DFT results

Within PBEsol, tetragonal Mg₇Sn(100) surface [No. 139] (t_film = 8.9 Å) (remark: doubtful) is found to have a mean density of states in a window of roughly ±0.2 eV centred on EF of 0.441 states/eV per atom.
Within LDA, trigonal Co₅Pd₃(112̄0) surface [No. 156] (t_film = 6.5 Å) is found to have a mean density of states in a window of roughly ±0.2 eV centred on EF of 1.208 states/eV per atom, a spin polarisation near the Fermi level of -69.10 % and a highest spin moment of any atom of 1.923 μB.
Within PBEsol, tetragonal V₅Sb₄(110) surface [No. 87] (t_film = 13.8 Å) is found to have a mean density of states in a window of roughly ±0.2 eV centred on EF of 0.740 states/eV per atom.
Within optB88-vdW, the (110) surface of YScIrZn [F-43m] (9.5 Å film) is found to have a mean density of states in a window of roughly ±0.2 eV centred on EF of 0.798 states/eV per atom.
cubic TaMn₂Ge(110) surface [No. 225] (t_film = 4.2 Å) was studied in WC, where its mean density of states in a window of roughly ±0.2 eV centred on EF equals 0.963 states/eV per atom, its spin polarisation near the Fermi level equals -7.84 % and its highest spin moment of any atom equals 2.660 μB.
Within r2SCAN+D3(BJ), hexagonal LaC₈(101̄1) surface [No. 191] (t_film = 9.5 Å) is found to have a mean density of states in a window of roughly ±0.2 eV centred on EF of 0.237 states/eV per atom.
A 2D form of monoclinic TaMo₃S₄Se₄ [No. 6] (1 layer thick) was studied in r2SCAN+SOC, where its mean density of states in a window of roughly ±0.2 eV centred on EF equals 0.258 states/eV per atom.
monoclinic Mo₅Ag(100) surface [No. 10] (t_film = 5.3 Å) was studied in HSE06, where its mean density of states in a window of roughly ±0.2 eV centred on EF equals 0.552 states/eV per atom.
Within PBEsol, tetragonal NaFe₂Sb₂(100) surface [No. 139] (t_film = 6.9 Å) is found to have a mean density of states in a window of roughly ±0.2 eV centred on EF of 0.763 states/eV per atom, a spin polarisation near the Fermi level of -7.25 % and a highest spin moment of any atom of 2.480 μB.
orthorhombic ScHfGe₄(010) surface [No. 38] (t_film = 11.4 Å) was studied in r2SCAN, where its mean density of states in a window of roughly ±0.2 eV centred on EF equals 0.465 states/eV per atom.
hexagonal Nb₄B₂SnAs(112̄0) surface [No. 187] (t_film = 8.3 Å) was studied in HSE06, where its mean density of states in a window of roughly ±0.2 eV centred on EF equals 0.419 states/eV per atom.
Within HISS, monoclinic PdNiGe₂ [No. 11] is found to have a mean density of states in a window of roughly ±0.2 eV centred on EF of 0.239 states/eV per atom.
monoclinic Fe₅Rh(100) surface [No. 12] (t_film = 8.6 Å) was studied in r2SCAN+rVV10, where its mean density of states in a window of roughly ±0.2 eV centred on EF equals 0.585 states/eV per atom, its spin polarisation near the Fermi level equals -56.78 % and its highest spin moment of any atom equals 3.283 μB.
Within HSE06, hexagonal LaRuIn [No. 189] is found to have a mean density of states in a window of roughly ±0.2 eV centred on EF of 0.575 states/eV per atom.
Within PBEsol, tetragonal Co₂Pt₂Ni₃(101) surface [No. 139] (t_film = 7.8 Å) is found to have a mean density of states in a window of roughly ±0.2 eV centred on EF of 1.425 states/eV per atom, a spin polarisation near the Fermi level of -61.43 % and a highest spin moment of any atom of 1.946 μB.
hexagonal ZrAgAl [No. 194] was studied in r2SCAN, where its mean density of states in a window of roughly ±0.2 eV centred on EF equals 0.848 states/eV per atom.
A (101) film of SrNi2Ga2 (about 12 Å thick (on the ordered crystal's own axes), with Al for the outermost Ga) was studied in HISS+SOC, where its mean density of states in a window of roughly ±0.2 eV centred on EF equals 0.383 states/eV per atom.
Within rev-vdW-DF2, the (110) surface of MgScZr2 [P4mm] (6.7 Å film) is found to have a mean density of states in a window of roughly ±0.2 eV centred on EF of 1.514 states/eV per atom.
Within HSE06, hexagonal ThPtAl(101̄0) surface [No. 189] (t_film = 6.2 Å) is found to have a mean density of states in a window of roughly ±0.2 eV centred on EF of 0.748 states/eV per atom.
tetragonal NbRhPtCu [No. 119] was studied in r2SCAN+D3(BJ)+SOC, where its mean density of states in a window of roughly ±0.2 eV centred on EF equals 0.408 states/eV per atom and its ⟨vF⟩ equals 5.713 10⁵ m/s.
Within LDA, tetragonal CaSc₂Pt₃ [No. 123] is found to have a mean density of states in a window of roughly ±0.2 eV centred on EF of 0.545 states/eV per atom.
Within PBEsol, a (110) thin film of CoPt₂Cu (~8 Å thick) is found to have a mean density of states in a window of roughly ±0.2 eV centred on EF of 1.047 states/eV per atom, a spin polarisation near the Fermi level of -47.59 % and a highest spin moment of any atom of 2.104 μB.
Within HSE06, tetragonal SrFeB [No. 129] is found to have a mean density of states in a window of roughly ±0.2 eV centred on EF of 0.359 states/eV per atom, a spin polarisation near the Fermi level of 9.88 % and a highest spin moment of any atom of 1.445 μB.
Within HSE06, orthorhombic Ta₅WMo₆(001) surface [No. 71] (t_film = 13.5 Å) is found to have a mean density of states in a window of roughly ±0.2 eV centred on EF of 0.662 states/eV per atom.